First-principles data

## orthorhombic Ge3C in Imm2, No. 44
r²SCAN results
unit cell dimension a: 3.637 Å
cell length b: 11.97 Å
lattice constant c: 6.333 Å
D_calc: 5.540 g/cm³
mean nearest-neighbour (NN) spacing: 2.060 Å

## rhombohedral Al4PAs2Sb in R3m, No. 160
PBEsol results
calculated minimum vertical band gap: 0.666 eV

## tetragonal Ba4SbTe2Br in I4/mmm, No. 139
r2SCAN+D3(BJ) results
heat of formation: -2.00 eV/atom

## orthorhombic In3Pd in Cmcm, No. 63
SG4 results
remark: doubtful: it relaxed to a cell whose proportions differ from the given one's by over 8%
heat of formation: -0.13 eV/atom

## trigonal RhLiRbCsBr6 in P3m1, No. 156, +3% biaxial strain parallel to (11-20), zero out-of-plane strain
B3PW91 results
calculated band-gap energy: 3.34 eV

## RuRh in I41/amd
HSE12s+SOC results
electronic DOS in a window of about ±0.2 eV centered on the Fermi energy: 0.920 states/eV per atom
mean Fermi velocity ⟨v_F⟩: 5.649 10⁵ m/s

## La2VAsO8 in I-4m2
PBEsol+U results
remark: doubtful: it includes the strain energy of another functional's geometry
E_mix (ref. LaVO4 and LaAsO4, both I41/amd): -0.734 meV/atom

## orthorhombic Ir3Mn3Mo3SiGe2 in Imm2, No. 44
r²SCAN results
remark: doubtful
heat of formation: -0.32 eV/atom